compound, case, theory, remark, reaction energy from separated reactants to separated products [eV]
a Si dangling bond (backed by two O and one Si) near the interface of SiO2 on Si(111), "1.4 Å into the amorphous SiO2 from interface 1, total charge 0, reaction: Si• + H2 → Si-H + H", HSE06 hybrid DFT, one path at one site in one model; an end point may not be fully relaxed; this method missed its lab check, 0.71